Simulation summary

With HSE06@PBE, we obtain for Sn2Ge2SSe2Te (Pm) (at a pressure of 1.5 GPa) (remark: doubtful: the step to a band edge, which was taken from another method's bands, may not hold here) a theoretical direct gap E_g,dir of 0.661 eV. Calculations on SnOS (P213) (uniaxial strain ∥ [110]: +1%) with B3LYP yield a theoretical direct gap E_g,dir of 1.170 eV. With HSE06@PBE, we obtain for InGa7P5As3 (Cm) (remark: doubtful: the k-mesh, or the interpolation on it, may be too coarse) a theoretical direct gap E_g,dir of 1.570 eV. Calculations on Al2AsSb (R3m) (uniaxial strain ∥ [0001]: -1.5%) with HSE06@PBE yield a theoretical direct gap E_g,dir of 1.092 eV.